Compound & Space group & Method & Volume-normalized absorption cross section of a small nanosphere in water (400–700 nm) [μm²/μm³] & Volume-normalized absorption cross section of a small nanosphere in water (700–1350 nm) [μm²/μm³] \\
\hline
ScRhPtAu & Pmmm & r2SCAN & 8.6 & 4.8 \\
PdCuAg2 & P4/mmm & r2SCAN & 24 & 5.3 \\
Pd7SnSb2As2 & I4/mmm & r2SCAN & 16 & 3.2 \\
Rh6IrZn & C2/m & r2SCAN & 7.3 & 1.5 \\
AgTa4S8 & P63/mmc & r2SCAN & 4.7 & 9.0 \\
Ca8MgPd2 & C2/m & r2SCAN & 57 & 5.4 \\
FeCo2CuN & P4/mmm & r2SCAN & 15 & 6.5 \\
Cu2AgZn2 & C2/m & r2SCAN & 24 & 0.86 \\
CuAsO3 & R-3 & r2SCAN & 13 & 4.9 \\
NbVMo2 & Pmma & r2SCAN & 11 & 3.7 \\
NaCu3Ru4O12 & Im-3 & r2SCAN+U & 14 & 14 \\
Mg2Ir2Si & C2/c & r2SCAN & 16 & 6.5 \\